Calculated properties

(112̄0) anti-CdCl2-type dicesium oxide surface, 10.3 Å thick film / TPSS / electron affinity χ: 1.11 eV [measured: Cs2O (R-3m): electron affinity = 0.6 eV]
corundum-type In2O3 in R-3c, (0001) surface, 12.3 Å film / RPBE / electron affinity χ: 4.94 eV [measured: In2O3 (Ia-3): electron affinity = 4.5 eV]
silicon(IV) oxide (SiO₂), (100) thin film, thickness ≈ 8 Å, S substituted for the outermost O / PBEsol / electron affinity χ: 2.17 eV
(010) monoclinic hafnium(IV) oxide surface, 7.8 Å thick film / PBE0@PBE / electron affinity χ: 1.26 eV [measured: HfO2 (phase not stated): electron affinity = 2.7 eV]